Compound, Case, Method, Remark, ⁶⁷Zn quadrupole coupling C_Q (eQV_zz/h) [MHz], Quadrupolar asymmetry
a-In-Zn-O (cation ratio In:Zn = 1:3), "Zn atom (neighbours O at 1.94, 1.98 and 2.01 Å; H at 1.64 Å; nearest metal Zn at 2.90 Å; 1.64 Å from the defect) at an O vacancy holding one H (charge +1; as H on metal; the missing O was bonded to 2 In and 1 Zn; nearest metals Zn at 1.8 Å, In at 2.1 Å, Zn at 2.7 Å, In at 2.7 Å and Zn at 2.9 Å)", r²SCAN, "such values missed their lab check; a learned potential made the glass; includes a lasting rearrangement of the glass; the sign means little, as η is near 1", 13.4, 0.92